Simulation summary

Within PBE, GaP (R-3m) (+1.2% biaxial strain in the (0001) plane) is found to have a ΔE vs. the undeformed cell of 3.020 meV/atom and an average in-plane stress (tensile positive) of 1.908 GPa.